Computed values

We ran transition-state theory on HSE06-D3(BJ) on r²SCAN+rVV10 geometries on one Si atom on an unsupported h-BN monolayer with a 21.8° misorientation tilt boundary of five- and seven-membered rings bearing B–B bonds (after relaxation the defect differs on its two sides, one called upper) (remark: not checked against measurements; bonds of the sheet break open; the atom probably desorbs more easily than it passes; rough, by a factor of ten or more; no tunnelling) and found that its log10 of the escape rate through the sheet in s⁻¹ from where it lands coming from above, T = 25 °C is -26.8 and its log10 of the escape rate through the sheet in s⁻¹ from where it lands coming from above, T = 400 °C is -5.1.
When one Br atom on free-standing pristine graphene is calculated with transition-state theory on rev-vdW-DF2 on r²SCAN+rVV10 geometries (remark: not checked against measurements; bonds of the sheet break open; the atom probably desorbs more easily than it passes; rough, by a factor of ten or more; no tunnelling), the common logarithm of the rate per second of passage over the barrier through the sheet, from where it lands, at 25 °C is -226.5 and the common logarithm of the rate per second of passage over the barrier through the sheet, from where it lands, at 400 °C is -94.1.